Computed values

Formula & Space group & Theory & Remark & Result \\
\hline
Hg3Te2S & Imm2 & r²SCAN+rVV10 & - & width of the spectral range with hyperbolic behavior 0.00 eV; C*$_{ab}$ 8; CIELAB L* 67; color coordinate a* -1; CIELAB b* 8; solar absorptance α$_s$ (flat surface) 67 % \\
GdAsO4 & I41/amd & HSE06 & the magnetic order is undecided & largest atom-resolved magnetic moment 6.89 μB; magnetization 0.00 T; ferromagnetic stabilization energy relative to the lowest competing magnetic order 0.0 meV per magnetic atom \\
Hf$_2$Sb$_3$Te & Pnnm & r²SCAN+rVV10, from the optical spectrum & - & Drude plasma frequency 1.97 eV \\
garnet-type Sr$_3$Sc$_2$Ge$_3$O$_{12}$ & - & HSE06 & - & calculated energy band gap 5.26 eV \\